Computed values

* rhombohedral BaTiO3, temperature: 600: Boltzmann equation in r²SCAN average lattice thermal conductivity at 600 K (r2SCAN) 3.7 W/mK
* anatase-type ZrO2, temperature: 600: Boltzmann equation in r²SCAN average lattice thermal conductivity at 600 K (r2SCAN) 6.2 W/mK, minimum over directions of the lattice thermal conductivity κl at 600 K from r2SCAN Boltzmann transport 3.81 W/mK, ratio of maximum to minimum directional lattice thermal conductivity at 600 K from the Boltzmann transport equation with the r2SCAN functional 1.94, mean relative spectral width of the phonon modes at 600 K from Boltzmann transport theory at the r²SCAN level 4.9 %, off-diagonal fraction κOD/κL at 600 K (BTE, r2SCAN) 10 %